Simulation summary

| compound | case | theory | remark | Huang–Rhys factor S for relaxation in charge state -2 from the geometry of charge state -1 |
|---|---|---|---|---|
| sapphire (aluminum oxide) | Feᵢ, N↑ − N↓ equivalent to 1 μB at q = -1 and 2 μB at q = -2 | HISS | one charge is never the lowest (negative U); the spin is unsure; a lower electronic state was found; one vibration describes it poorly; from an extrapolated curve; such values missed their lab check | 59 |